| compound | space group | functional | remark | E_form [eV/atom] |
|---|---|---|---|---|
| hexagonal CaTiGa4 | P6/mmm | r²SCAN | doubtful: it includes the strain energy of another functional's geometry | -0.36 |
| cubic NiIn3 | Pm-3m | PBEsol | - | 0.19 |
| trigonal ordered Si0.5Ge0.5 | P-3m1 | PBE | - | 0.03 |
| monoclinic ordered In0.75Ga0.25S | Pm | r²SCAN+D3(BJ) | - | -0.75 |